DFT results

A Sr atom occupying an Al lattice site (Sr_Al) in sapphire (Al2O3) (charge -1, Sr relaxed off the site, no free-carrier scattering, 1e20 defects/cm³, 300 K, relaxation-time approximation) was studied in r2SCAN + T-matrix and Boltzmann transport (remark: this method missed its lab check on dopants that give free carriers; the defect's scattering is probably a little low), where its phonon frequency at 50% cumulative lattice thermal conductivity equals 4.4 THz and its MFP below which phonons contribute 50% of the lattice thermal conductivity equals 42 nm.